Simulation summary

rhombohedral Fe3MnSi4 (space group R3, #146), (3-1-21) surface by r2SCAN → surface energy γ 2.01 J/m²
Nb2V4InSn (space group P4/mmm), (103) surface by PBEsol → surface energy γ 2.16 J/m²